Q: What does r2SCAN give for trigonal SrRhAtO6 in P312?
A: The calculated band gap is 0.7 eV.

Task: estimate the r²SCAN+U result for Cs2NpI2Br4 in I4/mmm.
Answer: energy above hull 4 meV/atom and density 4.68 g/cm³

Q: What does r2SCAN give for orthorhombic Mg2Pt2ZnSi in Ibam?
A: The permittivity at 633 nm (ε1) is -11 and the permittivity at 633 nm (ε2) is 20.

Task: estimate the r2SCAN result for orthorhombic Cd2PaPuO8 in Cmmm.
Answer: energy above hull 43 meV/atom, cohesive energy 5.29 eV/atom, density 8.00 g/cm³ and formation energy with spin-orbit coupling -2.476 eV/atom

Task: estimate the r²SCAN+rVV10 result for C14H10Cl2N4 in C2/c.
Answer: mean Bader basin volume (C) 10.1 Å³, mean Bader basin volume (H) 5.7 Å³, mean Bader basin volume (N) 14.4 Å³ and mean Bader basin volume (Cl) 28.9 Å³

Task: estimate the r2SCAN result for tetragonal YPd3Au4 in I4/mmm.
Answer: absorption of a small sphere in water (400 to 700 nm) 16 μm²/μm³ and absorption of a small sphere in water (700 to 1350 nm) 6.4 μm²/μm³

Q: What does r2SCAN give for RbAl(SO4)2 in P-3m1?
A: The electrons per atom (filled shells, O 2p) is 5.0 and the band centre from the valence band top (filled shells, O 2p) is -3.09 eV.

Task: estimate the r2SCAN result for tetragonal BaSr19 in P4/mmm.
Answer: electrons per atom (filled shells, Ba 5p) 6.0 and band centre from the Fermi level (filled shells, Ba 5p) -14.75 eV

Q: What does r2SCAN give for tetragonal Zn2Ga2Bi in I4/mmm?
A: The nearest neighbours (Zn–Zn) is 2.49 Å, the nearest neighbours (Zn–Ga) is 2.65 Å and the nearest neighbours (Zn–Bi) is 3.13 Å.

Task: estimate the r2SCAN result for Ti3AuIn2 in P4/mmm.
Answer: reflectance (450 nm) 49 %, reflectance (550 nm) 46 %, reflectance (633 nm) 50 % and reflectance (650 nm) 51 %

Q: What does HSE06 give for monoclinic TiTeSe4 in P2/m?
A: The calculated least direct gap is 0.65 eV, the calculated band gap with spin-orbit coupling is 0.45 eV and the calculated least direct gap with spin-orbit coupling is 0.59 eV.

Task: estimate the r2SCAN result for Sc8SbTe3 in Pm.
Answer: net magnetic moment 0.1 μB per atom

Q: What does r2SCAN give for tetragonal RuZn3 in I4/mmm?
A: The absorption of a small sphere in water (400 to 700 nm) is 13 μm²/μm³ and the absorption of a small sphere in water (700 to 1350 nm) is 5.2 μm²/μm³.

Q: What does r2SCAN give for rhombohedral Li4CaBi2 in R-3m?
A: The calculated least direct gap with spin-orbit coupling is 0.91 eV.

Task: estimate the r2SCAN result for hexagonal Y3Pd2PtSn3 in P-62m.
Answer: absorption of a small sphere in water (400 to 700 nm) 13 μm²/μm³ and absorption of a small sphere in water (700 to 1350 nm) 2.8 μm²/μm³

Q: What does r²SCAN+rVV10 give for triclinic C20H11ClN2O3 in P-1?
A: The distance to the next valence band is 0.04 eV.